First-principles data

Crystal  Symmetry  Case  Functional  Remark  Result
Mo3TiTe8  P-6m2, No. 187  neutral native Ti interstitial (Ti_i), supercell of 36 atoms  r2SCAN+SOC  -  near-Fermi-level density of states (DOS, window half-width ≈ 0.4 eV) 0.258 states/eV per atom
SnTaNbO6  Cm  neutral O vacancy (site 4 of 6), 27-atom cell  DFT-PBEsol  -  net spin magnetic moment per cell 2 μB; largest local spin magnetic moment μ_spin 0.618 μB
InCaAs  P4/nmm, No. 129  -  WC  doubtful: it includes the strain energy of another functional's geometry  formation energy -0.72 eV atom⁻¹
D0a Cu3Ti(100) surface  -  8.5 Å thick  DFT-r2SCAN  -  work function φ 4.63 eV